bare Al(111), surface Al atom (bonded to 9 Al, and to Si of the adsorbate; 0.1 Å above the adsorbate-free surface's top heavy atom; one of 2 alike) beside the adsorbed product of the step SiH3* → SiH2* + H* (earlier: SiH4 dissociates at its bond to H), coverage 0.91 per nm²
functional: r²SCAN+rVV10
remark: the product may have lower forms
minimum bond distance r_min(Al–Al): 2.72 Å
d_max(Al–Al): 2.99 Å
d(Al–Si_ads): 2.46 Å